DFT results

[DFT-PBEsol] interstitial O in a stack of amorphous HfO2 between Ru(0001) electrodes, 3.5 Å inside the electrode from interface 1, 10.5×10¹³ per cm² (remark: one site in one model; not checked against measurements): defect formation energy at the electrode Fermi level, referenced to O2 molecules = 0.79 eV
[one-shot HSE06 on r²SCAN+rVV10 orbitals and geometries] free-standing (-111) slab of monoclinic (P21/c) HfO2 with 5 cation layers, adsorbate density 1 H2O/44 Å² on each face (remark: the same calculation in r2SCAN+rVV10 missed its lab check): E_surf (mean of both faces, relative to the crystal and free H2O at 0 K) = 0.66 J/m2, mean H2O uptake energy per molecule, relative to the adsorbate-free film (negative if downhill) = -1.284 eV
[HSE06 ΔSCF] nitrided SiO2 on Si0.75Ge0.25(110) strained to Si, Ge atom (bonded to 2 Si at 2.39 Å and 2 Ge at 2.44 Å; 8.4 Å into the Si0.75Ge0.25 from the interface) in a stack (remark: atoms' shifts narrowly missed their lab check; one small model of the interface): ΔBE(Ge 2p) vs. the Si0.75Ge0.25 interior mean = 0.04 eV
[scalar-relativistic r²SCAN] isolated neutral V–As diatomic system, lowest state found, head-on (180° c.m. scattering), c.m. energies (remark: not checked against measurements): closest-approach distance at 300 eV = 0.772 angstrom, closest-approach distance at 1000 eV = 0.537 angstrom, closest-approach distance at 3000 eV = 0.3776 angstrom